1. W [Im-3m], substitutional Pt on the W site at the 1/2⟨111⟩ edge dislocation, Burgers vector b = 1/2⟨111⟩, ξ = ⟨112⟩, glide on (110), linear defect density of 1 per 7.7 Å: DFT-PBEsol distance from the dislocation core center to the most stable site 0.7 angstrom
2. SiC [P6_3mc], carbon vacancy in the carbon core of the 90° basal Shockley partial dislocation, 4H polytype, Burgers vector 1/3⟨1-100⟩, line along ⟨11-20⟩, glide plane (0001), core structure: glide set, with the single-period reconstruction, one defect per 12.3 Å of line: DFT-r2SCAN separation between the most favourable binding site and the centre of the dislocation core in charge state 0 0.8 angstrom, excess Voronoi cell volume in the defect-free core at its preferred segregation site (charge state 0) -7.6 %